DFT results

At the PBEsol level, diffusion of interstitial Pd in sphalerite (zinc sulphide) (path: the lowest for long-range travel, charge 0) (remark: not checked against measurements) shows an activation energy for migration of 0.46 eV, a migration volume ΔVm = ∂Em/∂P of 4.4 Å^3, a dE_m/dε for in-plane biaxial strain, (001) plane (ε > 0 in tension, min. over orientations) of -19 meV/%, a strain derivative of the migration barrier for biaxial strain in the (001) plane (tensile positive), maximum over orientations of -13 meV/%, a min. dE_m/dε over orientations (uniaxial stress ∥ [110], tensile ε > 0) of -22 meV/% and a largest (most positive) strain coefficient of the migration energy among orientations, under uniaxial tension along [110] of 8 meV/%.
At the HSE06 ΔSCF on r²SCAN+rVV10 geometries level, a surface Hf atom (bonded to 4 O and 3 Cl, and to O of the adsorbate; 1.9 Å below the adsorbate-free surface's top heavy atom) beside intact adsorbed MeOH on chlorine-terminated monoclinic HfO2(-111) (2.3 terminal Cl/nm², 6.9 bridging Cl/nm²) (adsorbed at an areal density of 0.76/nm²) (remark: its lab check passed, but had no case like this; less sure for a transition metal in a compound) shows a ΔBE(Hf 4f7/2) vs. the substrate peak of 0.38 eV.
According to DD-RSH-CAM, a Pd interstitial (Pd_i) in ordered Ga0.125Al0.875N (Cm, #8) (chemically ordered alloy) (remark: a lower state may be missing; not converged with the cell's size; this method missed its lab check on levels) has a zero-phonon line for electron capture in charge state +1 of 3.59 eV, a lattice relaxation energy for electron capture by the +1 charge state of 0.84 eV, a peak emission energy Eem for electron capture at charge +1 (if radiative) of 2.75 eV and a PL FWHM (300 K, electron capture, initial charge +1) of 0.62 eV.
At the RPBE//rev-vdW-DF2 level, the splitting of adsorbed AlCl3 into adsorbed AlCl2 and one chlorine adatom on the Al-terminated (001) face of theta-phase CuAl2 precovered with iodine at an areal density of 6.8 atoms/nm² (supercell area of 1.46 nm²) (remark: the surface itself rearranges; the saddle has no imaginary mode on a rigid slab; the layer rearranges into a higher form than its reference, and a lower one may exist) shows a transition-state energy relative to the adsorbed reactant of 1.90 eV.